Calculated properties

Crystal & Space group & Theory & Result \\
\hline
V5Ru & P4/mmm & SevenNet-0 (machine-learned potential) & shear modulus (VRH average) 32.21 GPa; Young's modulus E in the Hill approximation 91.73 GPa; C11 263.3 GPa; C12 181.4 GPa; C13 166.0 GPa; C33 256.3 GPa \\
Pt5Cu & P-62m & EAM (force field) & shear modulus (VRH average) 62.48 GPa; Young's modulus E in the Hill approximation 173.0 GPa; C11 384.6 GPa; C12 237.0 GPa; C13 182.7 GPa; C33 302.5 GPa \\
Ti4NiAl5 & No. 123 & PET-OMat-S (machine-learned potential) & shear modulus (VRH average) 68.29 GPa; Young's modulus E in the Hill approximation 171.2 GPa; C11 190.3 GPa; C12 63.13 GPa; C13 95.04 GPa; C33 153.7 GPa \\
Sr3In4O9 & No. 155 & SevenNet-l3i5 (machine-learned potential) & shear modulus (VRH average) 38.90 GPa; Young's modulus E in the Hill approximation 104.6 GPa; C11 187.1 GPa; C12 93.39 GPa; C13 58.27 GPa; C33 213.9 GPa \\
ZnAl2S2TeSe & P1 & SevenNet-l3i5 (machine-learned potential) & shear modulus (VRH average) 20.93 GPa; Young's modulus E in the Hill approximation 53.47 GPa; Poisson's ratio (Voigt–Reuss–Hill average) 0.278; polycrystalline longitudinal elastic wave velocity vl 4.276 km s⁻¹; isotropic aggregate VS 2.373 km s⁻¹; Debye temperature derived from elastic moduli 269.5 K \\
Nb3Fe & No. 123 & MACE-MPA-0 (machine-learned potential) & shear modulus (VRH average) 55.37 GPa; Young's modulus E in the Hill approximation 152.1 GPa; C11 276.1 GPa; C12 179.8 GPa; C13 149.1 GPa; C33 290.4 GPa \\
Ba2BiBr & No. 166 & r²SCAN & shear modulus (VRH average) 12.39 GPa; Young's modulus E in the Hill approximation 31.08 GPa; C11 42.94 GPa; C12 14.69 GPa; C13 14.94 GPa \\
IrPtGe2Si2 & R-3m & MACE-MPA-0 (machine-learned potential) & shear modulus (VRH average) 31.28 GPa; Young's modulus E in the Hill approximation 87.83 GPa; C11 193.0 GPa; C12 132.6 GPa; C13 131.2 GPa; C33 197.4 GPa \\